[DFT-r2SCAN] orthorhombic Zr2TiCo2Si3 (Cmc21, no. 36): mean distance from Ti to its 15 nearest neighbours = 2.940 Å
[DFT-PBEsol] orthorhombic HfTiCrSi2 (Cmmm, no. 65): mean distance from Ti to its 15 nearest neighbours = 2.923 Å